Simulation summary

[PBEsol ΔSCF on r2SCAN+rVV10 geometries] hydroxylated monoclinic HfO2(-111), with 2.3 terminal OH and 2.3 bridging OH per nm², Cl atom (in Cl3Si; bonded to Si, and to Hf of the surface; one of 2 alike) of reacted SiCl4 (split into Cl3Si (on Hf and O) and Cl (on Hf)), coverage 0.76 per nm² (remark: its lab check passed, but had no case like this; other products may be lower): core-level Cl 2p3/2 binding energy (from the vacuum level of the adsorbate-free surface, calibrated to one measured line) = 204.73 eV
[r2SCAN ΔSCF on r2SCAN+rVV10 geometries] O-precovered Ru(0001) (0.25 ML, hcp sites, 2×2), Cl atom (bonded to Al; one of 2 alike) of intact adsorbed AlCl3, θ = 0.99 nm⁻² (remark: its lab check passed, but had no case like this): core-level Cl 2p3/2 binding energy (from the Fermi level, calibrated to one measured line) = 198.69 eV
[r2SCAN ΔSCF on r2SCAN+rVV10 geometries] Mo(110) with half a monolayer of O adsorbed at three-fold hollows in a (2×1) pattern, Cl atom (bonded to Al, and to 2 Mo of the surface) of intact adsorbed AlMe2Cl, θ = 0.89 nm⁻² (remark: its lab check passed, but had no case like this; at best metastable, as a reacted form is lower): core-level Cl 2p3/2 binding energy (from the Fermi level, calibrated to one measured line) = 199.17 eV
[PBEsol ΔSCF on r2SCAN+rVV10 geometries] clean Cu(111), Cl atom (bonded to 3 Cu of the surface; one of 3 alike) of reacted SbCl3 (split into Sb (on Cu) and 3 × Cl (on Cu)), θ = 1.14 nm⁻² (remark: its lab check passed, but had no case like this; other products may be lower): core-level Cl 2p3/2 binding energy (from the Fermi level, calibrated to one measured line) = 198.41 eV